| compound | space group | system | method | remark | result |
|---|---|---|---|---|---|
| Mo₃ReS₆Se₂ | Cm | -2.25% equibiaxial strain in (100) | PBE+D3(BJ) | - | longest Re bond length in the first coordination shell 2.539 Å; lattice strain Δd/d_0 of the (100) planes 1.035 % |
| ReMoO₅ | Cc | under 4 GPa pressure | PBE | - | longest Re bond length in the first coordination shell 2.051 Å; relative volume change -2.567 % |
| W₂Re | Fmmm | +2% equibiaxial strain in (001) | PBEsol | - | longest Re bond length in the first coordination shell 2.769 Å; lattice strain Δd/d_0 of the (001) planes -1.772 % |
| MoReSn2S8 | Pmm2 | -0.5% uniaxial strain along [001] | rev-vdW-DF2 | - | longest Re bond length in the first coordination shell 2.412 Å; mean transverse strain ε_trans 0.094 % |
| Zr2NbV2Re | C2/m | +3% biaxial strain in the (010) plane | PBEsol | - | longest Re bond length in the first coordination shell 2.706 Å; lattice strain Δd/d_0 of the (010) planes -3.655 % |
| ThReB₄ | Cmmm | -1% equibiaxial strain in (001) | r2SCAN | - | longest Re bond length in the first coordination shell 2.694 Å; lattice strain Δd/d_0 of the (001) planes 0.570 % |
| WMo₂ReS₈ | Pmm2 | +2% [100] uniaxial strain | r²SCAN+D3(BJ) | - | longest Re bond length in the first coordination shell 2.399 Å; mean transverse strain ε_trans -0.484 % |
| TaReSi | Ima2 | +0.5% equibiaxial strain in (100) | r2SCAN | doubtful: a label or description may not fit the structure that was computed | longest Re bond length in the first coordination shell 3.032 Å |
| ReTiMo₂Te₈ | Pmm2 | - | rVV10 | - | longest Re bond length in the first coordination shell 2.749 Å |
| TiMo₂ReS₈ | Pmm2 | - | PBE+D3(BJ) | - | longest Re bond length in the first coordination shell 2.392 Å |
| Re₃B | Cmcm | under 8 GPa pressure | PBE | - | longest Re bond length in the first coordination shell 2.234 Å; relative volume change -2.051 % |
| TaVRe | Imma | -1% uniaxial strain along [001] | PBEsol | - | longest Re bond length in the first coordination shell 2.582 Å; mean transverse strain ε_trans 0.394 % |
| ReBiO₄ | Cmcm | -2% [001] uniaxial strain | LDA | - | longest Re bond length in the first coordination shell 2.006 Å; mean transverse strain ε_trans 0.515 % |
| MoReTe₄ | C2/m | +1.2% [010] uniaxial strain | rev-vdW-DF2 | - | longest Re bond length in the first coordination shell 3.049 Å; mean transverse strain ε_trans -0.582 % |
| RbKRe4As4 | C2/m | +0.5% biaxial strain in the (010) plane | LDA | - | longest Re bond length in the first coordination shell 2.826 Å |
| ReB₄ | Immm | +2.25% equibiaxial strain in (010) | PBE | - | longest Re bond length in the first coordination shell 2.321 Å; lattice strain Δd/d_0 of the (010) planes -1.271 % |
| ZnReS₄ | P2/m | under 3 GPa pressure | PBEsol | - | longest Re bond length in the first coordination shell 2.350 Å; relative volume change -2.396 % |
| ReAl₆ | Cmcm | +1.6% [100] uniaxial strain | PBE | - | longest Re bond length in the first coordination shell 2.707 Å |
| Nb₂VRe | P2/m | +2% [010] uniaxial strain | PBEsol | - | longest Re bond length in the first coordination shell 2.747 Å; mean transverse strain ε_trans -0.696 % |
| W2MoReTe8 | Pm | at 4 GPa | PBE+D3(BJ) | - | longest Re bond length in the first coordination shell 2.875 Å; relative volume change -6.796 % |
| WReSe4 | Cm | +0.8% biaxial strain in the (100) plane | PBE+D3(BJ) | - | longest Re bond length in the first coordination shell 2.541 Å; lattice strain Δd/d_0 of the (100) planes -0.622 % |
| YReRu2Si2 | Cmmm | -2% uniaxial strain along [100] | PBE | - | longest Re bond length in the first coordination shell 2.713 Å; mean transverse strain ε_trans 0.499 % |